First-principles data

We ran LDA on r2SCAN+rVV10 geometries on a t-HfO₂ (100) slab in vacuum (P42/nmc, 8 cation layers) (orientation given for a 3.6 × 3.6 × 5.2 Å bulk cell, each surface carrying 3 adsorbed H₂O per 37 Å²) (remark: the same calculation in r2SCAN+rVV10 missed its lab check; it may have no barrier to the lower form; only metastable) and found that its surface energy per unit area (mean of both faces, relative to the crystal and free H2O at 0 K) is -0.54 J/m2.